{"compound": "InPS4Zn", "space_group": "Imma", "method": "DD-r2SCANH", "computed energy gap [eV]": 1.35}
{"compound": "scandium yttrium aluminum nitride (Sc2YAl2N5)", "space_group": "R3m", "system": "ε_biax = +3% in the (0001) plane", "method": "HISS", "computed energy gap [eV]": 1.79}